At the rev-vdW-DF2 level, Al_Y^{0} in D019 yttrium trialuminide (#194) (24-atom simulation cell) shows a density of states within about 0.4 eV of the Fermi level of 0.348 states/eV per atom.
At the PBE+D3 level, H_i^{0} in rhombohedral Ga13C2 (#166) (30-atom simulation cell) shows a density of states within about 0.4 eV of the Fermi level of 0.207 states/eV per atom.